Relaxed structures from a DFT study of Be on Ag's site at the coherent twin boundary on (111) in Ag (Fm-3m)

They can include metastable forms, forms that only their symmetry keeps from distorting, and reference structures, such as a clean host or a free molecule. Many lattices were held, and may come from another functional. Learned potentials proposed many of the starting structures, and made any amorphous part.

A periodic cell with the fault and a point defect at one site (167 Ag and 1 Be atoms), relaxed in r2SCAN:
168
Lattice="8.7106 -5.0291 0 0 10.0582 0 0 0 33.2291" pbc="T T T"
Ag 0 0 -0.002
Ag 5.818 -3.359 2.379
Ag 1.449 -0.837 2.381
Ag 4.358 -0.84 2.362
Ag 7.259 -0.835 2.362
Ag 0 1.673 2.381
Ag 2.893 1.67 2.379
Ag 5.804 1.675 2.362
Ag 1.451 4.195 2.362
Ag 4.352 4.189 2.362
Ag 7.262 4.193 2.381
Ag 0 6.718 2.379
Ag 2.907 6.704 2.362
Ag 2.916 -1.683 4.728
Ag 5.818 -1.681 4.738
Ag 4.345 0.831 4.738
Ag 7.258 0.85 4.738
Ag 2.892 3.348 4.738
Ag 5.795 3.346 4.728
Ag 0 3.367 4.728
Ag 1.453 5.88 4.738
Ag 4.365 5.86 4.738
Ag 7.291 -4.21 4.793
Ag 1.419 0.819 4.793
Ag 0 8.419 4.793
Ag 7.296 -2.56 7.103
Ag 4.364 -2.52 7.103
Be 0 0 7.103
Ag 2.846 -0.01 7.103
Ag 5.807 0 7.103
Ag 1.415 2.469 7.103
Ag 4.347 2.51 7.103
Ag 7.28 2.57 7.103
Ag 0 5.039 7.103
Ag 2.904 5.029 7.103
Ag 5.865 5.02 7.103
Ag 1.431 7.599 7.103
Ag 7.291 -4.21 9.412
Ag 1.419 0.819 9.412
Ag 0 8.419 9.412
Ag 2.916 -1.683 9.477
Ag 5.818 -1.681 9.467
Ag 4.345 0.831 9.467
Ag 7.258 0.85 9.467
Ag 2.892 3.348 9.467
Ag 5.795 3.346 9.477
Ag 0 3.367 9.477
Ag 1.453 5.88 9.467
Ag 4.365 5.86 9.467
Ag 5.818 -3.359 11.826
Ag 1.449 -0.837 11.824
Ag 4.358 -0.84 11.843
Ag 7.259 -0.835 11.843
Ag 0 1.673 11.824
Ag 2.893 1.67 11.826
Ag 5.804 1.675 11.843
Ag 1.451 4.195 11.843
Ag 4.352 4.189 11.843
Ag 7.262 4.193 11.824
Ag 0 6.718 11.826
Ag 2.907 6.704 11.843
Ag 4.36 -2.517 14.212
Ag 7.261 -2.515 14.209
Ag 0 0 14.207
Ag 2.902 -0.001 14.209
Ag 5.807 0 14.216
Ag 1.45 2.514 14.209
Ag 4.351 2.512 14.212
Ag 7.259 2.516 14.209
Ag 0 5.034 14.212
Ag 2.904 5.029 14.216
Ag 5.809 5.028 14.209
Ag 1.452 7.545 14.209
Ag 7.259 -4.191 16.586
Ag 2.904 -1.677 16.586
Ag 5.808 -1.677 16.587
Ag 1.451 0.838 16.586
Ag 4.354 0.837 16.587
Ag 7.259 0.839 16.587
Ag 0 3.354 16.586
Ag 2.902 3.352 16.587
Ag 5.806 3.352 16.586
Ag 1.452 5.869 16.587
Ag 4.356 5.867 16.587
Ag 0 8.382 16.586
Ag 5.808 -3.353 18.963
Ag 1.452 -0.838 18.962
Ag 4.356 -0.838 18.963
Ag 7.259 -0.838 18.963
Ag 0 1.677 18.962
Ag 2.903 1.676 18.963
Ag 5.807 1.676 18.963
Ag 1.452 4.191 18.963
Ag 4.355 4.191 18.963
Ag 7.258 4.191 18.962
Ag 0 6.706 18.963
Ag 2.904 6.705 18.963
Ag 4.355 -2.515 21.338
Ag 7.259 -2.515 21.338
Ag 0 0 21.338
Ag 2.904 0 21.338
Ag 5.807 0 21.339
Ag 1.452 2.515 21.338
Ag 4.355 2.515 21.338
Ag 7.259 2.515 21.338
Ag 0 5.029 21.338
Ag 2.904 5.029 21.339
Ag 5.807 5.029 21.338
Ag 1.452 7.544 21.338
Ag 7.259 -4.191 23.717
Ag 2.903 -1.676 23.717
Ag 5.807 -1.677 23.717
Ag 1.452 0.838 23.717
Ag 4.355 0.838 23.717
Ag 7.259 0.839 23.717
Ag 0 3.352 23.717
Ag 2.903 3.353 23.717
Ag 5.808 3.353 23.717
Ag 1.452 5.868 23.717
Ag 4.356 5.867 23.717
Ag 0 8.381 23.717
Ag 4.355 -2.515 26.096
Ag 7.259 -2.515 26.096
Ag 0 0 26.097
Ag 2.904 0 26.096
Ag 5.807 0 26.095
Ag 1.452 2.515 26.096
Ag 4.355 2.515 26.096
Ag 7.259 2.515 26.096
Ag 0 5.029 26.096
Ag 2.904 5.029 26.095
Ag 5.807 5.029 26.096
Ag 1.452 7.544 26.096
Ag 5.808 -3.353 28.471
Ag 1.452 -0.838 28.472
Ag 4.356 -0.838 28.471
Ag 7.259 -0.838 28.471
Ag 0 1.677 28.472
Ag 2.903 1.676 28.471
Ag 5.807 1.676 28.471
Ag 1.452 4.191 28.471
Ag 4.355 4.191 28.471
Ag 7.258 4.191 28.472
Ag 0 6.706 28.471
Ag 2.904 6.705 28.471
Ag 7.259 -4.191 30.848
Ag 2.904 -1.677 30.848
Ag 5.808 -1.677 30.847
Ag 1.451 0.838 30.848
Ag 4.354 0.837 30.847
Ag 7.259 0.839 30.847
Ag 0 3.354 30.848
Ag 2.902 3.352 30.847
Ag 5.806 3.352 30.848
Ag 1.452 5.869 30.847
Ag 4.356 5.867 30.847
Ag 0 8.382 30.848
Ag 4.36 -2.517 33.222
Ag 7.261 -2.515 33.225
Ag 2.902 -0.001 33.225
Ag 5.807 0 33.218
Ag 1.45 2.514 33.225
Ag 4.351 2.512 33.222
Ag 7.259 2.516 33.225
Ag 0 5.034 33.222
Ag 2.904 5.029 33.218
Ag 5.809 5.028 33.225
Ag 1.452 7.545 33.225

A periodic cell with the fault and a point defect at one site (167 Ag and 1 Be atoms), relaxed in r2SCAN:
168
Lattice="8.7106 -5.0291 0 0 10.0582 0 0 0 33.2291" pbc="T T T"
Ag 7.27 -2.521 0.005
Ag 0.003 0.002 0.005
Ag 2.901 0.002 0.005
Ag 1.452 2.511 0.005
Ag 4.344 2.508 0.005
Ag 1.452 7.556 0.005
Ag 5.817 -3.359 2.366
Ag 1.452 -0.799 2.417
Ag 4.365 -0.844 2.355
Ag 7.269 -0.844 2.366
Ag 0.034 1.657 2.417
Ag 2.87 1.657 2.417
Ag 5.797 1.67 2.366
Ag 1.452 4.202 2.355
Ag 4.345 4.185 2.366
Ag 7.249 4.185 2.355
Ag 0 6.717 2.366
Ag 2.904 6.717 2.366
Ag 7.32 -4.191 4.726
Ag 5.808 -1.677 4.725
Ag 2.873 -1.623 4.726
Be 1.452 0.838 4.723
Ag 4.294 0.838 4.726
Ag 7.259 0.838 4.725
Ag 0.031 3.3 4.726
Ag 2.872 3.3 4.726
Ag 5.806 3.352 4.725
Ag 1.452 5.868 4.725
Ag 4.355 5.867 4.725
Ag 0.03 8.435 4.726
Ag 0.033 0.019 7.041
Ag 2.87 0.019 7.041
Ag 1.452 2.476 7.041
Ag 4.346 -2.508 7.089
Ag 7.251 -2.51 7.1
Ag 5.797 0.004 7.089
Ag 4.363 2.519 7.1
Ag 7.268 2.521 7.089
Ag 0.001 5.018 7.089
Ag 2.902 5.018 7.089
Ag 5.817 5.033 7.089
Ag 1.452 7.534 7.1
Ag 7.266 -4.195 9.459
Ag 2.903 -1.669 9.459
Ag 5.807 -1.676 9.469
Ag 1.452 0.838 9.459
Ag 4.349 0.835 9.459
Ag 7.259 0.838 9.466
Ag 0.007 3.349 9.459
Ag 2.897 3.349 9.459
Ag 5.807 3.353 9.469
Ag 1.452 5.867 9.469
Ag 4.355 5.867 9.466
Ag 0 8.389 9.459
Ag 5.809 -3.354 11.839
Ag 1.452 -0.838 11.838
Ag 4.355 -0.838 11.84
Ag 7.261 -0.839 11.839
Ag 0 1.676 11.838
Ag 2.903 1.676 11.838
Ag 5.806 1.675 11.839
Ag 1.452 4.191 11.84
Ag 4.353 4.19 11.839
Ag 7.259 4.191 11.84
Ag -0.001 6.708 11.839
Ag 2.904 6.708 11.839
Ag 4.356 -2.515 14.215
Ag 7.259 -2.515 14.215
Ag 0 0 14.216
Ag 2.904 0 14.216
Ag 5.808 0 14.215
Ag 1.452 2.515 14.216
Ag 4.355 2.514 14.215
Ag 7.258 2.514 14.215
Ag 0 5.03 14.215
Ag 2.903 5.03 14.215
Ag 5.807 5.029 14.215
Ag 1.452 7.544 14.215
Ag 7.259 -4.191 16.591
Ag 2.904 -1.677 16.591
Ag 5.807 -1.676 16.591
Ag 1.452 0.838 16.591
Ag 4.356 0.838 16.591
Ag 7.259 0.838 16.591
Ag 0 3.353 16.591
Ag 2.904 3.353 16.591
Ag 5.807 3.353 16.591
Ag 1.452 5.868 16.591
Ag 4.355 5.867 16.591
Ag 0 8.382 16.591
Ag 5.807 -3.353 18.967
Ag 1.452 -0.838 18.966
Ag 4.355 -0.838 18.966
Ag 7.259 -0.838 18.967
Ag 0 1.677 18.966
Ag 2.904 1.677 18.966
Ag 5.807 1.677 18.967
Ag 1.452 4.191 18.966
Ag 4.355 4.191 18.967
Ag 7.259 4.191 18.966
Ag 0 6.705 18.967
Ag 2.903 6.705 18.967
Ag 4.355 -2.514 21.341
Ag 7.259 -2.514 21.341
Ag 0 0 21.341
Ag 2.904 0 21.341
Ag 5.807 0 21.341
Ag 1.452 2.515 21.341
Ag 4.355 2.515 21.341
Ag 7.259 2.515 21.341
Ag 0 5.029 21.341
Ag 2.904 5.029 21.341
Ag 5.807 5.029 21.341
Ag 1.452 7.544 21.341
Ag 7.259 -4.191 23.72
Ag 2.904 -1.676 23.72
Ag 5.807 -1.676 23.72
Ag 1.452 0.838 23.721
Ag 4.355 0.838 23.72
Ag 7.259 0.838 23.72
Ag 0 3.353 23.72
Ag 2.903 3.353 23.72
Ag 5.807 3.353 23.72
Ag 1.452 5.867 23.72
Ag 4.355 5.867 23.72
Ag 0 8.382 23.72
Ag 4.356 -2.515 26.099
Ag 7.259 -2.515 26.098
Ag 0 0 26.1
Ag 2.904 0 26.1
Ag 5.807 0 26.099
Ag 1.452 2.515 26.1
Ag 4.355 2.514 26.098
Ag 7.259 2.514 26.099
Ag 0 5.029 26.099
Ag 2.904 5.029 26.099
Ag 5.807 5.029 26.099
Ag 1.452 7.544 26.098
Ag 5.808 -3.353 28.474
Ag 1.452 -0.838 28.475
Ag 4.356 -0.839 28.475
Ag 7.26 -0.839 28.474
Ag 0 1.676 28.475
Ag 2.903 1.676 28.475
Ag 5.806 1.676 28.474
Ag 1.452 4.192 28.475
Ag 4.354 4.19 28.474
Ag 7.258 4.19 28.475
Ag 0 6.707 28.474
Ag 2.904 6.707 28.474
Ag 5.811 -1.679 30.85
Ag 7.259 0.838 30.846
Ag 5.803 3.351 30.85
Ag 1.452 5.872 30.85
Ag 4.355 5.867 30.846
Ag 7.26 -4.192 30.852
Ag 2.904 -1.675 30.852
Ag 1.452 0.838 30.852
Ag 4.354 0.837 30.852
Ag 0.001 3.352 30.852
Ag 2.902 3.352 30.852
Ag 0 8.383 30.852
Ag 4.359 -2.516 33.219
Ag 5.81 -0.002 33.219
Ag 7.255 2.513 33.219
Ag 0 5.033 33.219
Ag 2.903 5.033 33.219
Ag 5.804 5.027 33.219

A periodic cell with the fault and a point defect at one site (167 Ag and 1 Be atoms), relaxed in r2SCAN:
168
Lattice="8.7106 -5.0291 0 0 10.0582 0 0 0 33.2291" pbc="T T T"
Ag 2.904 0.038 0.042
Ag 1.485 2.495 0.042
Ag 4.322 2.495 0.042
Ag 5.807 -3.353 2.354
Ag 1.481 -0.787 2.354
Ag 4.326 -0.787 2.354
Ag 7.259 -0.838 2.354
Ag 0.059 1.676 2.354
Be 2.904 1.676 2.353
Ag 5.748 1.676 2.354
Ag 1.481 4.14 2.354
Ag 4.326 4.14 2.354
Ag 7.259 4.191 2.354
Ag 0 6.705 2.354
Ag 2.904 6.706 2.354
Ag 7.269 -4.185 4.712
Ag 5.797 -1.671 4.712
Ag 8.702 -1.671 4.724
Ag 7.249 0.844 4.712
Ag 1.485 0.857 4.666
Ag 4.322 0.857 4.666
Ag 2.904 3.314 4.666
Ag 5.816 3.358 4.724
Ag 1.452 5.856 4.712
Ag 4.355 5.856 4.712
Ag 0.01 8.388 4.712
Ag 2.904 8.371 4.724
Ag 7.256 -2.513 7.092
Ag 0.01 0.006 7.077
Ag 2.904 0.003 7.079
Ag 5.797 0.006 7.077
Ag 8.708 0.001 7.092
Ag 1.455 2.513 7.079
Ag 4.353 2.513 7.079
Ag 7.262 2.517 7.092
Ag 2.904 5.018 7.077
Ag 5.81 5.03 7.092
Ag 1.452 7.54 7.092
Ag 4.355 7.54 7.092
Ag 7.26 -4.191 9.465
Ag 2.904 -1.675 9.465
Ag 5.807 -1.675 9.465
Ag 1.452 0.839 9.463
Ag 4.355 0.839 9.463
Ag 7.257 0.838 9.465
Ag 0.001 3.352 9.465
Ag 2.904 3.352 9.463
Ag 5.806 3.352 9.465
Ag 1.453 5.866 9.465
Ag 4.354 5.866 9.465
Ag 0 8.383 9.465
Ag 5.807 -3.353 11.84
Ag 1.451 -0.838 11.84
Ag 4.356 -0.838 11.84
Ag 7.259 -0.838 11.84
Ag 0 1.676 11.84
Ag 2.904 1.676 11.84
Ag 5.807 1.676 11.84
Ag 1.452 4.191 11.84
Ag 4.355 4.191 11.84
Ag 7.258 4.191 11.84
Ag 0 6.705 11.84
Ag 2.904 6.706 11.84
Ag 4.356 -2.514 14.216
Ag 7.259 -2.515 14.216
Ag 0 0 14.217
Ag 2.904 0 14.216
Ag 5.807 0 14.217
Ag 1.452 2.515 14.216
Ag 4.355 2.515 14.216
Ag 7.259 2.514 14.216
Ag 0 5.029 14.216
Ag 2.904 5.029 14.217
Ag 5.807 5.029 14.216
Ag 1.452 7.544 14.216
Ag 7.259 -4.191 16.592
Ag 2.904 -1.676 16.592
Ag 5.807 -1.676 16.592
Ag 1.452 0.838 16.592
Ag 4.356 0.838 16.592
Ag 7.259 0.838 16.592
Ag 0 3.353 16.592
Ag 2.904 3.353 16.592
Ag 5.807 3.353 16.592
Ag 1.452 5.867 16.592
Ag 4.355 5.867 16.592
Ag 0 8.382 16.592
Ag 5.807 -3.353 18.969
Ag 1.452 -0.838 18.969
Ag 4.355 -0.838 18.969
Ag 7.259 -0.838 18.969
Ag 0 1.676 18.969
Ag 2.904 1.676 18.969
Ag 5.807 1.676 18.969
Ag 1.452 4.191 18.969
Ag 4.355 4.191 18.969
Ag 7.259 4.191 18.969
Ag 0 6.705 18.969
Ag 2.904 6.705 18.969
Ag 4.355 -2.514 21.344
Ag 7.259 -2.515 21.344
Ag 0 0 21.344
Ag 2.904 0 21.344
Ag 5.807 0 21.344
Ag 1.452 2.515 21.344
Ag 4.356 2.515 21.344
Ag 7.259 2.515 21.344
Ag 0 5.029 21.344
Ag 2.904 5.029 21.344
Ag 5.807 5.029 21.344
Ag 1.452 7.544 21.344
Ag 7.259 -4.191 23.725
Ag 2.904 -1.676 23.724
Ag 5.807 -1.677 23.725
Ag 1.452 0.838 23.725
Ag 4.355 0.838 23.725
Ag 7.259 0.838 23.725
Ag 0 3.353 23.724
Ag 2.904 3.353 23.725
Ag 5.807 3.353 23.724
Ag 1.452 5.867 23.725
Ag 4.356 5.867 23.725
Ag 0 8.382 23.725
Ag 4.355 -2.514 26.104
Ag 7.26 -2.515 26.104
Ag -0.001 0 26.105
Ag 2.904 0 26.104
Ag 5.808 0 26.105
Ag 1.452 2.515 26.104
Ag 4.355 2.515 26.104
Ag 7.258 2.514 26.104
Ag 0.001 5.029 26.104
Ag 2.904 5.03 26.105
Ag 5.806 5.029 26.104
Ag 1.452 7.544 26.104
Ag 5.807 -3.353 28.477
Ag 1.451 -0.837 28.481
Ag 4.356 -0.837 28.481
Ag 7.262 -0.84 28.48
Ag 0.001 1.675 28.481
Ag 2.904 1.676 28.481
Ag 5.806 1.675 28.481
Ag 1.453 4.191 28.481
Ag 4.354 4.191 28.481
Ag 7.256 4.189 28.48
Ag 0 6.705 28.477
Ag 2.904 6.709 28.48
Ag 5.81 -1.678 30.849
Ag 7.262 0.836 30.849
Ag 8.708 3.351 30.849
Ag 1.452 5.871 30.849
Ag 4.355 5.871 30.849
Ag 7.256 5.865 30.849
Ag 2.904 -1.665 30.863
Ag 1.455 0.84 30.862
Ag 4.353 0.84 30.862
Ag 0.01 3.347 30.863
Ag 2.904 3.349 30.862
Ag 5.797 3.347 30.863
Ag 4.355 -2.503 33.224
Ag 7.269 -2.52 33.224
Ag 5.816 -0.005 33.213
Ag 7.249 2.509 33.224
Ag 0.01 5.023 33.224
Ag 2.904 5.04 33.213
Ag 5.797 5.023 33.224
Ag 8.701 5.024 33.213
Ag 1.452 7.555 33.224

A periodic cell with the fault and a point defect at one site (167 Ag and 1 Be atoms), relaxed in r2SCAN:
168
Lattice="8.7106 -5.0291 0 0 10.0582 0 0 0 33.2291" pbc="T T T"
Ag 7.259 -0.85 2.34
Ag 1.419 -0.819 2.291
Ag 4.345 -0.832 2.34
Ag 0 1.638 2.291
Ag 5.818 1.682 2.34
Ag 1.452 4.179 2.34
Ag 4.366 4.197 2.34
Ag 7.292 4.21 2.291
Ag 2.893 6.711 2.34
Ag 5.798 -3.347 2.351
Ag 2.913 1.682 2.351
Ag 0 6.695 2.351
Ag 7.262 -4.193 4.701
Ag 2.894 -1.671 4.7
Ag 5.804 -1.675 4.714
Ag 1.449 0.837 4.701
Ag 4.358 0.84 4.714
Ag 7.259 0.835 4.714
Ag 0 3.341 4.7
Ag 2.907 3.354 4.714
Ag 5.817 3.359 4.7
Ag 1.451 5.864 4.714
Ag 4.353 5.869 4.714
Ag 0 8.385 4.701
Ag 4.352 -2.513 7.088
Ag 7.258 -2.516 7.085
Ag 0 0 7.086
Ag 2.903 0.001 7.085
Ag 5.807 0 7.091
Ag 1.452 2.513 7.085
Ag 4.359 2.516 7.088
Ag 7.26 2.515 7.085
Ag 0 5.025 7.088
Ag 2.904 5.029 7.091
Ag 5.808 5.03 7.085
Ag 1.45 7.544 7.085
Ag 7.259 -4.191 9.467
Ag 2.903 -1.676 9.466
Ag 5.807 -1.677 9.467
Ag 1.452 0.838 9.467
Ag 4.355 0.838 9.467
Ag 7.259 0.839 9.467
Ag 0 3.352 9.466
Ag 2.903 3.352 9.467
Ag 5.808 3.353 9.466
Ag 1.451 5.868 9.467
Ag 4.356 5.867 9.467
Ag 0 8.382 9.467
Ag 5.808 -3.353 11.844
Ag 1.452 -0.838 11.844
Ag 4.355 -0.838 11.843
Ag 7.259 -0.838 11.843
Ag 0 1.677 11.844
Ag 2.903 1.676 11.844
Ag 5.807 1.676 11.843
Ag 1.452 4.191 11.843
Ag 4.355 4.191 11.843
Ag 7.259 4.191 11.844
Ag 0 6.706 11.844
Ag 2.903 6.705 11.843
Ag 4.355 -2.515 14.22
Ag 7.259 -2.514 14.221
Ag 0 0 14.22
Ag 2.904 0 14.221
Ag 5.807 0 14.221
Ag 1.452 2.515 14.221
Ag 4.355 2.515 14.22
Ag 7.259 2.514 14.221
Ag 0 5.029 14.22
Ag 2.904 5.029 14.221
Ag 5.807 5.029 14.221
Ag 1.452 7.543 14.221
Ag 7.258 -4.191 16.597
Ag 2.903 -1.676 16.596
Ag 5.807 -1.676 16.597
Ag 1.452 0.838 16.597
Ag 4.355 0.838 16.597
Ag 7.259 0.838 16.597
Ag 0 3.353 16.596
Ag 2.903 3.353 16.597
Ag 5.807 3.353 16.596
Ag 1.452 5.868 16.597
Ag 4.356 5.867 16.597
Ag 0 8.381 16.597
Ag 5.807 -3.353 18.973
Ag 1.452 -0.838 18.973
Ag 4.355 -0.838 18.973
Ag 7.259 -0.838 18.973
Ag 0 1.677 18.973
Ag 2.903 1.676 18.973
Ag 5.807 1.676 18.973
Ag 1.452 4.191 18.973
Ag 4.355 4.191 18.973
Ag 7.259 4.191 18.973
Ag 0 6.706 18.973
Ag 2.903 6.706 18.973
Ag 4.355 -2.515 21.348
Ag 7.259 -2.515 21.349
Ag 0 0 21.348
Ag 2.904 0 21.349
Ag 5.807 0 21.349
Ag 1.452 2.515 21.349
Ag 4.355 2.514 21.348
Ag 7.259 2.515 21.349
Ag 0 5.029 21.348
Ag 2.904 5.029 21.349
Ag 5.807 5.029 21.349
Ag 1.452 7.544 21.349
Ag 7.259 -4.191 23.73
Ag 2.904 -1.677 23.729
Ag 5.808 -1.677 23.729
Ag 1.452 0.838 23.73
Ag 4.354 0.838 23.729
Ag 7.259 0.839 23.729
Ag 0 3.354 23.729
Ag 2.903 3.352 23.729
Ag 5.806 3.352 23.729
Ag 1.452 5.868 23.729
Ag 4.356 5.867 23.729
Ag 0 8.382 23.73
Ag 4.359 -2.517 26.108
Ag 7.26 -2.515 26.109
Ag 0 0 26.11
Ag 2.903 -0.001 26.109
Ag 5.807 0 26.104
Ag 1.45 2.514 26.109
Ag 4.352 2.512 26.108
Ag 7.258 2.516 26.109
Ag 0 5.033 26.108
Ag 2.904 5.029 26.104
Ag 5.808 5.028 26.109
Ag 1.452 7.545 26.109
Ag 5.818 -3.359 28.492
Ag 1.449 -0.837 28.49
Ag 4.358 -0.84 28.477
Ag 7.259 -0.835 28.477
Ag 0 1.673 28.49
Ag 2.893 1.67 28.492
Ag 5.804 1.675 28.477
Ag 1.451 4.194 28.477
Ag 4.352 4.189 28.477
Ag 7.261 4.192 28.49
Ag 0 6.718 28.492
Ag 2.907 6.704 28.477
Ag 2.912 -1.682 30.841
Ag 5.798 3.348 30.841
Ag 0 3.363 30.841
Ag 7.291 -4.21 30.9
Ag 5.817 -1.682 30.852
Ag 1.419 0.819 30.9
Ag 4.346 0.832 30.852
Ag 7.259 0.849 30.852
Ag 2.894 3.347 30.852
Ag 1.452 5.879 30.852
Ag 4.365 5.861 30.852
Ag 0 8.419 30.9
Ag 7.288 -2.565 33.21
Ag 4.355 -2.515 33.21
Be 0 0 33.209
Ag 2.846 0 33.21
Ag 5.807 0 33.211
Ag 1.423 2.465 33.21
Ag 4.355 2.515 33.21
Ag 7.288 2.564 33.21
Ag 0 5.029 33.21
Ag 2.904 5.029 33.211
Ag 5.865 5.029 33.21
Ag 1.423 7.594 33.21
